First-principles data

formula & symmetry & case & theory & result \\
\hline
CdAu2SiTe4 & I-42m & - & HSE06+D3 & theoretical band gap 0.53 eV \\
Ge$_{3}$N$_{4}$ & No. 215 & - & r2SCAN, at 300 K with vibrations & volume at 300 K with vibrations by r2SCAN 11.76 Å³ per atom \\
GeB$_{2}$O$_{5}$ & No. 5 & - & r2SCAN & shear modulus 83 GPa; Young's modulus 197 GPa \\
LiMgGa$_{2}$AlTe$_{4}$ & No. 14 & - & r2SCAN+rVV10 & bulk modulus 37 GPa \\
BaLa2Se2F4 & I4/mmm & (001) surface & r2SCAN & surface energy 0.31 J/m2 \\
LaGa(BO$_{3}$)$_{2}$ & No. 148 & - & r2SCAN & shear modulus 56 GPa; Young's modulus 149 GPa \\
CaMn$_{4}$O$_{5}$ & No. 87 & - & r2SCAN+U & theoretical band gap 2.33 eV \\
ZrRuTe & F-43m & - & r2SCAN & electronic permittivity by r2SCAN 15.62 \\